At the GGA-PBEsol level, the (100) facet of BaCoNiP₂ (barium cobalt nickel phosphide) (space group I4̄m2) (5.7 Å thick) shows a DOS within ~0.2 eV of EF of 0.441 states/eV per atom.